ferroelectric Pca2_1 Hf$_{0.5}$Zr$_{0.5}$O$_{2}$(001) film sandwiched between O-terminated IrO$_{2}$(100) electrodes under short-circuit conditions, 8 cation planes thick, ordered alloy, rutile IrO2 strained to fit the film, abrupt single-domain model, polarization counted from cubic fluorite, with 1 O removed for each outermost cation at its top interface, polarized away from the top interface, at the interface that the polarization points toward | r2SCAN+rVV10 (remark: not checked against measurements; an electrode reconstructed; the film reconstructed here) | areal density of contacts from the film's Zr to the electrode's O 6.3 per nm² | shortest length of contacts from the film's Zr to the electrode's O 2.02 Å | mean length of contacts from the film's Zr to the electrode's O 2.18 Å | areal density of contacts from the film's Hf to the electrode's Ir 6.3 per nm² | shortest length of contacts from the film's Hf to the electrode's Ir 2.67 Å | mean length of contacts from the film's Hf to the electrode's Ir 3.23 Å